First-principles data

Formula	Symmetry	Functional	Shear modulus [GPa]	Young's modulus [GPa]	Poisson ratio	Density [g/cm³]	Hydrostatic bulk modulus [GPa]	Universal anisotropy index
SScTeY	No. 160	r²SCAN	50.4	125	0.24	5.28	80.4	0.25
manganese chromium oxide (Mn4CrO8)	No. 12	r2SCAN+U	59.1	149	0.26	4.46	88.3	2.4